First-principles data

rev-vdW-DF2 predicts that solid C16H48SSi8 (SMILES C[Si](C)(C)[Si]1([Si](C)(C)C)S[Si]([Si](C)(C)C)([Si](C)(C)C)[Si](C)(C)[Si]1(C)C) (molecular solid, P2/c, 2 f.u. per primitive cell) has a mean Si-S bond length of 2.210 Å, a mean Si-C bond length of 1.891 Å, a mean Si-Si bond length of 2.360 Å, a shortest intermolecular C-H contact of 2.87 Å, a shortest intermolecular H-H contact of 2.33 Å and a shortest intermolecular C-C contact of 3.67 Å.